Within SCAN+rVV10, Mg5SrSeS5 (No. 1) is found to have a hole mass (harmonic mean over directions) of 0.594 m_e.